1. atomic Cl adsorbed on Si-terminated CoSi2(111) precovered with 5.4 Co per nm², 1.12 nm² cell: rev-vdW-DF2 (remark: this method missed its lab check on clean surfaces) adsorption energy (negative if bound) -3.41 eV, change in adsorption energy from the clean surface (positive if weaker) -0.19 eV
2. CH(CH2CH3)CH2CH2CH2CH2 ring adsorbed on Al/Ru-terminated RuAl(110): rev-vdW-DF2 (remark: this method missed its lab check) adsorption energy (negative if bound) -1.00 eV, formation energy (against CH4(g) and H2(g)) 3.63 eV
3. Hf(NEtMe)4 adsorbed on Si(100)-(2×1), with one F on each dimer atom, molecular adsorbate, areal density 0.42 nm⁻²: rev-vdW-DF2//r2SCAN+rVV10 (remark: not checked against measurements; partly dissociated, with a bond stretched by over 18%; at best metastable, as a reacted form is lower in r2SCAN+rVV10) adsorption energy (negative if bound) -1.01 eV
4. SiMe3(NMe2) adsorbed on α-cristobalite SiO2(101) with 4.9 NH2 per nm², molecular adsorbate, areal density 0.61 nm⁻²: ωB97M-V//r2SCAN+rVV10 (remark: not checked against measurements; the surface is metastable, as it has a lower form) adsorption energy (negative if bound) -0.68 eV